Q: What does r²SCAN+rVV10 give for a free-standing (011) film of 8 cation layers cut from polar orthorhombic (Pca21) ZrO2 (polar axis c, with 1 × (O²⁻ added on the positive face and O²⁻ taken off on the negative face) per 38 Å² cell) (remark: not checked against measurements; it may have no barrier to the lower form; only metastable; the k-mesh can miss a band edge)?
A: The bulk-based EA of the positively polarized surface is 2.84 eV and the electron affinity from the bulk CBM at the negative polar surface is 1.40 eV.

Task: estimate the HSE06 on r²SCAN+rVV10 geometries result for a free-standing (101) slab of polar orthorhombic (Pca21) Hf<sub>0.5</sub>Zr<sub>0.5</sub>O<sub>2</sub> with 8 cation layers (polar axis c, Hf and Zr in alternate planes, with 1 × (O replaced by N on the positive face and H⁺ added on the negative face) per 37 Å² cell) (remark: not checked against measurements; sensitive to the arrangement of H; the k-mesh can miss a band edge).
Answer: bulk-based EA of the positively polarized surface 1.51 eV and electron affinity from the bulk CBM at the negative polar surface 1.05 eV